First-principles data

[r2SCAN+rVV10] OH-terminated amorphous HfO₂ (6.7 OH nm⁻²), reaction O-H* + HfCl4 → O-HfCl3* + HCl at a full inhibitor layer of pivalic acid (bound by tBuCOOH + OH* → C5H9O2* + H2O; 3.3 per nm²), less one molecule per cell,, 1.19 nm² surface unit cell (remark: not checked against measurements; one patch of a glass that a learned potential made): ΔE_rxn (separated reactants → separated products) = -0.63 eV
[RPBE//r2SCAN+rVV10] clean TiN(100), reaction Y(MeCp)3 → C18H20Y* + H* (by C-H scission, on the surface's metal atoms; Y(MeCp)3 = tris(methylcyclopentadienyl)yttrium), 1.16 nm² surface unit cell (remark: not checked against measurements): reaction energy from the separated reactants to the adsorbed products = 1.01 eV